Computed values

InGaZnO4 in a low-density amorphous state at 4.75 g/cm³, H atom (neighbours Ga at 1.61 Å (which has 3 O), Ga at 1.91 Å (4 O); nearest O at 2.31 and 2.47 Å) at an O vacancy with one H 4.1 Å away (charge 0; as H on metal; the missing O was bonded to 1 In and 2 Ga; the metals nearest to the vacant site are In at 1.7 Å, Ga at 2.3 Å, Zn at 2.3 Å, Zn at 3.8 Å and Ga at 3.8 Å) by HSE06 on r2SCAN geometries (remark: not checked against measurements; a learned potential made the glass; this form is never the stable one in HSE06) -> isotropic ¹H hyperfine coupling 11 MHz, principal ¹H hyperfine value (smallest in size) 9.5 MHz, principal ¹H hyperfine value (middle in size) 10.5 MHz, principal ¹H hyperfine value (largest in size) 12.9 MHz